Calculated properties

Task: estimate the HSE06 hybrid DFT result for B on Si's site next to P on Si's site in beta-Si3N4 (P63/m) (charge +1, spin 1/2, about C1 symmetry, nucleus: N with 1 B at 1.71 Å and 2 Si at 1.82 Å, with the most spin).
Answer: ¹⁴N HFC principal value Aii (lowest in magnitude) -4.42 MHz, intermediate-magnitude principal value of the ¹⁴N hyperfine tensor -4.59 MHz, largest-magnitude principal component of the nitrogen-14 hyperfine interaction 104 MHz and part of the ¹⁴N hyperfine constant a_iso due to core-electron spin polarization -36.6 MHz